Computed values

ωB97M-V//PBE0-D3(BJ) run on gaseous HfF4, 10 Pa in 100 Pa of N2 (remark: not checked against measurements) finished: log10 of the equilibrium fraction of formula units that are monomers (100 °C) = -1.4, log10 of the equilibrium fraction of formula units that are monomers (200 °C) = -0.1, log10 of the equilibrium fraction of formula units that are monomers (300 °C) = 0.0, log10 of the equilibrium fraction of formula units that are monomers (400 °C) = 0.0
r2SCAN-D4//PBE0-D3(BJ) run on gaseous MoO2F2, 10 Pa in 100 Pa of N2 (remark: not checked against measurements) finished: log10 of the equilibrium fraction of formula units that are monomers (100 °C) = 0.0, log10 of the equilibrium fraction of formula units that are monomers (200 °C) = 0.0, log10 of the equilibrium fraction of formula units that are monomers (300 °C) = 0.0, log10 of the equilibrium fraction of formula units that are monomers (400 °C) = 0.0
ωB97M-V//PBE0-D3(BJ) run on gaseous HfI4, 10 Pa in 100 Pa of N2 (remark: not checked against measurements) finished: log10 of the equilibrium fraction of formula units that are monomers (100 °C) = 0.0, log10 of the equilibrium fraction of formula units that are monomers (200 °C) = 0.0, log10 of the equilibrium fraction of formula units that are monomers (300 °C) = 0.0, log10 of the equilibrium fraction of formula units that are monomers (400 °C) = 0.0
r2SCAN-D4//PBE0-D3(BJ) run on gaseous Al(CH3)3, 10 Pa in 100 Pa of N2 (remark: not checked against measurements) finished: log10 of the equilibrium fraction of formula units that are monomers (100 °C) = 0.0, log10 of the equilibrium fraction of formula units that are monomers (200 °C) = 0.0, log10 of the equilibrium fraction of formula units that are monomers (300 °C) = 0.0, log10 of the equilibrium fraction of formula units that are monomers (400 °C) = 0.0
PBE0-D3(BJ) run on gaseous MoO2Br2, 10 Pa in 100 Pa of N2 (remark: not checked against measurements) finished: log10 of the equilibrium fraction of formula units that are monomers (100 °C) = 0.0, log10 of the equilibrium fraction of formula units that are monomers (200 °C) = 0.0, log10 of the equilibrium fraction of formula units that are monomers (300 °C) = 0.0, log10 of the equilibrium fraction of formula units that are monomers (400 °C) = 0.0
ωB97M(2)//PBE0-D3(BJ) run on gaseous TiCl4, 10 Pa in 100 Pa of N2 (remark: not checked against measurements) finished: log10 of the equilibrium fraction of formula units that are monomers (100 °C) = 0.0, log10 of the equilibrium fraction of formula units that are monomers (200 °C) = 0.0, log10 of the equilibrium fraction of formula units that are monomers (300 °C) = 0.0, log10 of the equilibrium fraction of formula units that are monomers (400 °C) = 0.0
ωB97M(2)//PBE0-D3(BJ) run on gaseous Al(C2H5)3, 10 Pa in 100 Pa of N2 (remark: not checked against measurements) finished: log10 of the equilibrium fraction of formula units that are monomers (100 °C) = 0.0, log10 of the equilibrium fraction of formula units that are monomers (200 °C) = 0.0, log10 of the equilibrium fraction of formula units that are monomers (300 °C) = 0.0, log10 of the equilibrium fraction of formula units that are monomers (400 °C) = 0.0
r2SCAN-D4//PBE0-D3(BJ) run on gaseous MoCl5, 10 Pa in 100 Pa of N2 (remark: not checked against measurements; a ground state's spin is unsure) finished: log10 of the equilibrium fraction of formula units that are monomers (100 °C) = 0.0, log10 of the equilibrium fraction of formula units that are monomers (200 °C) = 0.0, log10 of the equilibrium fraction of formula units that are monomers (300 °C) = 0.0, log10 of the equilibrium fraction of formula units that are monomers (400 °C) = 0.0